Calculated properties

Within r2SCAN+rVV10, KVCl6 (C2/c) is found to have a net spin moment of 0.00 Bohr magnetons per atom.